Simulation summary

rupture of the silicon–silicon bond in a Si(SiH3)F2-SiH3 cluster representing silicon by two molecules of HF in aqueous medium, 3 further explicit waters, etchant at 1 mol/L, its parts already together, associative path by ωB97M-V/SMD//B3LYP-D4 (remark: this method missed its lab check; the change with temperature is unreliable) → Gibbs free energy of activation ΔG‡ at 80 °C for the greatest climb from the reactants or any previously reached minimum 100.0 kJ mol⁻¹, log10 of the per-bond transition state theory rate in s⁻¹ at 80 °C with 1 M preformed etchant complex -1.9
aqueous cleavage of the Si-O bond of Si(CH3)3-OSiH3 (a cluster model of a low-k organosilicate) by acetic acid, 3 further explicit waters, etchant at 1 mol/L, associative path by ωB97M-V/SMD//B3LYP-D4 (remark: this method missed its lab check; the change with temperature is unreliable) → Gibbs free energy of activation ΔG‡ at 80 °C for the greatest climb from the reactants or any previously reached minimum 126.1 kJ mol⁻¹, log10 of the Eyring rate constant per bond (s⁻¹) at 80 °C and 1 M etchant -5.8
aqueous oxidation of the Si-Si bond of SiH3-SiH3 (a cluster model of silicon) by H2O2 with HCl, 3 further explicit waters, etchant at 1 mol/L, its parts already together, one-step oxidation by ωB97M-V/SMD//B3LYP-D4 (remark: this method missed its lab check; the change with temperature is unreliable) → Gibbs free energy of activation ΔG‡ at 80 °C for the greatest climb from the reactants or any previously reached minimum 150.3 kJ mol⁻¹, log10 of the per-bond transition state theory rate in s⁻¹ at 80 °C with 1 M preformed etchant complex -9.4
aqueous oxidation of the Si-H bond of Si-H at a corner of a ten-atom cage cut from silicon and capped with H, as on a (111) face (a cluster model of silicon) by HO2⁻, 3 further explicit waters, etchant at 1 mol/L, multistep oxidation by ωB97M-V/SMD//B3LYP-D4 (remark: this method missed its lab check; the change with temperature is unreliable; probably too high, as this functional overestimates saddles with a long O-O bond) → Gibbs free energy of activation ΔG‡ at 80 °C for the greatest climb from the reactants or any previously reached minimum 96.4 kJ mol⁻¹, log10 of the Eyring rate constant per bond (s⁻¹) at 80 °C and 1 M etchant -1.4
Nb–N bond cleavage in NbO(OH)2-NHNbO(OH)2 (a cluster model of an oxidized niobium nitride surface) by OH⁻ in aqueous solution, 3 further explicit waters, etchant at 1 mol/L, hydrolysis by ωB97M-V/SMD//B3LYP-D4 (remark: this method missed its lab check; the change with temperature is unreliable; the metal has fewer neighbors than in many solids, so may react far more easily than its film; the metal may hold too few waters; ωB97M-V's barriers on metals are below measured ones; forms with a further bridge, which can be much lower, were left out) → Gibbs free energy of activation ΔG‡ at 80 °C for the greatest climb from the reactants or any previously reached minimum 54.0 kJ mol⁻¹, log10 of the Eyring rate constant per bond (s⁻¹) at 80 °C and 1 M etchant 4.9
the aqueous cleavage of the Si-N bond of Si(OH)2F-NHSiH3 (a cluster model of silicon nitride) by water (helped by H3PO4), 3 further explicit waters, etchant at 1 mol/L, associative path by ωB97M-V/SMD//B3LYP-D4 (remark: this method missed its lab check; the change with temperature is unreliable; ωB97M-V's Si-N barriers are far below those from measured etch rates) → Gibbs free energy of activation ΔG‡ at 80 °C for the greatest climb from the reactants or any previously reached minimum 56.9 kJ mol⁻¹, log10 of the Eyring rate constant per bond (s⁻¹) at 80 °C and 1 M etchant 4.4, Gibbs free energy of activation ΔG‡ at 160 °C for the greatest climb from the reactants or any previously reached minimum 75.2 kJ mol⁻¹, log10 of the Eyring rate constant per bond (s⁻¹) at 160 °C and 1 M etchant 3.9
Si-Si scission by HF2⁻(aq) (Si model cluster: Si(SiH3)2(OH)-SiH3), no further explicit waters, etchant at 1 mol/L, associative path by ωB97M-V/SMD//B3LYP-D4 (remark: this method missed its lab check; the change with temperature is unreliable; with so few waters the separated reactants lie too high, so the etchant seems too reactive) → Gibbs free energy of activation ΔG‡ at 80 °C for the greatest climb from the reactants or any previously reached minimum 67.1 kJ mol⁻¹, log10 of the Eyring rate constant per bond (s⁻¹) at 80 °C and 1 M etchant 2.9
HF-assisted hydrolysis of the Si–N bond in the silicon nitride cluster model Si(NH2)3-NHSiH3 in aqueous solution, 3 further explicit waters, etchant at 1 mol/L, associative path by ωB97M-V/SMD//B3LYP-D4 (remark: this method missed its lab check; the change with temperature is unreliable; ωB97M-V's Si-N barriers are far below those from measured etch rates) → Gibbs free energy of activation ΔG‡ at 80 °C for the greatest climb from the reactants or any previously reached minimum 37.6 kJ mol⁻¹, log10 of the Eyring rate constant per bond (s⁻¹) at 80 °C and 1 M etchant 7.3